First-principles data

At the r2SCAN level, YPtAs in P63/mmc shows a bulk modulus of 122 GPa.
At the r2SCAN+rVV10 level, RbNaCu2O4 in P21/m shows a bulk modulus of 41 GPa.